Computed values

interstitial O in amorphous Ga-Zn oxide (Ga:Zn = 5:1), mean over sites
functional: DD-PBE0 + transition-state theory with r2SCAN prefactors
remark: a learned potential made the glass; not checked against measurements; a lower hop is often missed
log10 of the lowest-barrier hop's rate per second (charge -2, the spare oxide ion moves on, at 100 °C): -1.2
log10 of the lowest-barrier hop's rate per second (charge -2, the spare oxide ion moves on, at 250 °C): 3.0
log10 of the lowest-barrier hop's rate per second (charge -2, the spare oxide ion moves on, at 400 °C): 5.3

Cl_O in amorphous Ga-Zn oxide (Ga:Zn = 1:1), mean over sites
functional: DD-PBE0 + transition-state theory with r2SCAN prefactors
remark: a learned potential made the glass; not checked against measurements; a lower hop is often missed; one hop doesn't show how mobile it is
log10 of the lowest-barrier hop's rate per second (charge +1, Cl moves to another place, at 100 °C): -7.9
log10 of the lowest-barrier hop's rate per second (charge +1, Cl moves to another place, at 250 °C): -1.9
log10 of the lowest-barrier hop's rate per second (charge +1, Cl moves to another place, at 400 °C): 1.5

interstitial hydrogen in amorphous indium gallium magnesium oxide (In:Ga:Mg = 1:1:1), mean over sites
functional: HSE06 + transition-state theory with r2SCAN prefactors
remark: a learned potential made the glass; not checked against measurements; in r2SCAN it would probably ionise first at some sites
log10 of the lowest-barrier hop's rate per second (charge -1, H moves among the metals, at 100 °C): 1.7
log10 of the lowest-barrier hop's rate per second (charge -1, H moves among the metals, at 250 °C): 5.0
log10 of the lowest-barrier hop's rate per second (charge -1, H moves among the metals, at 400 °C): 6.8

interstitial H2 molecule in In2O3 (amorphous), mean over sites beside voids
functional: HISS + transition-state theory with r2SCAN prefactors
remark: a learned potential made the glass; not checked against measurements
log10 of the lowest-barrier hop's rate per second (charge 0, H2 moves to another place, at 100 °C): 2.7
log10 of the lowest-barrier hop's rate per second (charge 0, H2 moves to another place, at 250 °C): 5.5
log10 of the lowest-barrier hop's rate per second (charge 0, H2 moves to another place, at 400 °C): 7.0

H-occupied O vacancy in amorphous In-Ta oxide with In:Ta = 5:1, mean over sites
functional: HSE06 + transition-state theory with r2SCAN prefactors
remark: a learned potential made the glass; not checked against measurements; in r2SCAN it would probably ionise first at some sites
log10 of the lowest-barrier hop's rate per second (charge +1, from H on metal to a hydroxyl, at 100 °C): -2.2
log10 of the lowest-barrier hop's rate per second (charge +1, from H on metal to a hydroxyl, at 250 °C): 2.2
log10 of the lowest-barrier hop's rate per second (charge +1, from H on metal to a hydroxyl, at 400 °C): 4.6

H_i defect in amorphous In-Nb oxide, cation ratio In:Nb = 5:1, mean over sites
functional: HSE06 + transition-state theory with r2SCAN prefactors
remark: a learned potential made the glass; not checked against measurements; in r2SCAN it would probably ionise first at some sites
log10 of the lowest-barrier hop's rate per second (charge -1, H moves among the metals, at 100 °C): 0.1
log10 of the lowest-barrier hop's rate per second (charge -1, H moves among the metals, at 250 °C): 3.8
log10 of the lowest-barrier hop's rate per second (charge -1, H moves among the metals, at 400 °C): 5.8

substitutional Cl at the O site in low-density amorphous InGaZnO4 (ρ = 5.24 g/cm³), mean over sites
functional: HISS + transition-state theory with r2SCAN prefactors
remark: a learned potential made the glass; not checked against measurements; only 4 of 8 sites gave a value; a lower hop is often missed; one hop doesn't show how mobile it is
log10 of the lowest-barrier hop's rate per second (charge +1, Cl moves to another place, at 100 °C): -9.3
log10 of the lowest-barrier hop's rate per second (charge +1, Cl moves to another place, at 250 °C): -2.9
log10 of the lowest-barrier hop's rate per second (charge +1, Cl moves to another place, at 400 °C): 0.6

interstitial O in amorphous In-Ga oxide (In:Ga = 2:1), mean over sites
functional: r2SCAN + transition-state theory
remark: a learned potential made the glass; not checked against measurements; it may sooner change its charge at most sites; a lower hop is often missed
log10 of the lowest-barrier hop's rate per second (charge 0, the O-O bond passes to another pair of O, at 100 °C): 0.1
log10 of the lowest-barrier hop's rate per second (charge 0, the O-O bond passes to another pair of O, at 250 °C): 3.8
log10 of the lowest-barrier hop's rate per second (charge 0, the O-O bond passes to another pair of O, at 400 °C): 5.9

H_i defect in amorphous In-Zn oxide, cation ratio In:Zn = 1:3, mean over sites
functional: HSE06 + transition-state theory with r2SCAN prefactors
remark: a learned potential made the glass; not checked against measurements; in r2SCAN it would probably ionise first at some sites; a larger cell would probably lower r2SCAN's barrier at some sites
log10 of the lowest-barrier hop's rate per second (charge -1, H moves among the metals, at 100 °C): 4.1

interstitial chlorine in amorphous indium gallium zinc oxide (In:Ga:Zn = 1:4:1), mean over sites
functional: HSE06 (relaxed in HSE06) + transition-state theory with r2SCAN prefactors
remark: a learned potential made the glass; not checked against measurements; a lower hop is often missed; one hop doesn't show how mobile it is
log10 of the lowest-barrier hop's rate per second (charge -1, Cl moves to another place, at 100 °C): -6.0
log10 of the lowest-barrier hop's rate per second (charge -1, Cl moves to another place, at 250 °C): -0.5
log10 of the lowest-barrier hop's rate per second (charge -1, Cl moves to another place, at 400 °C): 2.6

H_i defect in amorphous In-Ga oxide, cation ratio In:Ga = 1:5, mean over sites
functional: DD-PBE0 + transition-state theory with r2SCAN prefactors
remark: a learned potential made the glass; not checked against measurements; in r2SCAN it would probably ionise first at some sites
log10 of the lowest-barrier hop's rate per second (charge -1, H moves among the metals, at 100 °C): 2.0

interstitial H in amorphous In-Sn-Zn oxide (In:Sn:Zn = 3:1:2), mean over sites
functional: r2SCAN + transition-state theory
remark: a learned potential made the glass; not checked against measurements
log10 of the lowest-barrier hop's rate per second (charge +1, the proton moves to another O, at 100 °C): 6.0
log10 of the lowest-barrier hop's rate per second (charge +1, the proton moves to another O, at 250 °C): 7.9
log10 of the lowest-barrier hop's rate per second (charge +1, the proton moves to another O, at 400 °C): 9.1

interstitial oxygen in amorphous indium gallium zinc oxide (In:Ga:Zn = 2:1:2), mean over sites
functional: r2SCAN + transition-state theory
remark: a learned potential made the glass; not checked against measurements; it may sooner change its charge at some sites; a lower hop is often missed
log10 of the lowest-barrier hop's rate per second (charge -2, the spare oxide ion moves on, at 100 °C): 4.5
log10 of the lowest-barrier hop's rate per second (charge -2, the spare oxide ion moves on, at 250 °C): 6.9
log10 of the lowest-barrier hop's rate per second (charge -2, the spare oxide ion moves on, at 400 °C): 8.2

molecular O2 at an interstitial site in a-Ga-Zn-O (Ga:Zn atomic ratio 1:5), mean over sites beside voids
functional: r2SCAN + transition-state theory
remark: a learned potential made the glass; not checked against measurements; it may sooner change its charge at most sites; a lower hop is often missed; one hop doesn't show how mobile it is
log10 of the lowest-barrier hop's rate per second (charge 0, O2 moves to another place, at 100 °C): -8.7
log10 of the lowest-barrier hop's rate per second (charge 0, O2 moves to another place, at 250 °C): -2.6
log10 of the lowest-barrier hop's rate per second (charge 0, O2 moves to another place, at 400 °C): 0.8

H_i defect in amorphous In-Sn oxide, cation ratio In:Sn = 9:1, mean over sites
functional: HSE06 + transition-state theory with r2SCAN prefactors
remark: a learned potential made the glass; not checked against measurements
log10 of the lowest-barrier hop's rate per second (charge +1, the proton moves to another O, at 100 °C): 6.1
log10 of the lowest-barrier hop's rate per second (charge +1, the proton moves to another O, at 250 °C): 8.1
log10 of the lowest-barrier hop's rate per second (charge +1, the proton moves to another O, at 400 °C): 9.2

O_i defect in amorphous In-Zn oxide, cation ratio In:Zn = 5:1, mean over sites
functional: HSE06 + transition-state theory with r2SCAN prefactors
remark: a learned potential made the glass; not checked against measurements; it may sooner change its charge at most sites; a lower hop is often missed
log10 of the lowest-barrier hop's rate per second (charge -2, the spare oxide ion moves on, at 100 °C): 1.4
log10 of the lowest-barrier hop's rate per second (charge -2, the spare oxide ion moves on, at 250 °C): 4.7
log10 of the lowest-barrier hop's rate per second (charge -2, the spare oxide ion moves on, at 400 °C): 6.6